## iron nickel boride (FeNi$_7$B$_4$) in Cmm2, +4.5% shear, axes [001] and [010]
OFR2 results
net magnetization: 0.2 μ_B/atom